Within PBEsol, Ni₃Sb (space group Pm3̄m, no. 221) is found to have an electron-phonon resistivity at 300 K of 27.7 uOhm cm.
CsAcSeTe (space group R3m, no. 160) was studied in MS-B86bl, where its ΔHf equals -1.68 eV per atom.
Within PBEsol, Mo4Al (space group I4/m) (remark: without LO-TO splitting) is found to have a highest optical phonon frequency at Γ of 324 cm-1.
Within r2SCAN, Ca2Fe2Ge2C (space group C2/m) (remark: without LO-TO splitting) is found to have a highest optical phonon frequency at Γ of 861 cm-1.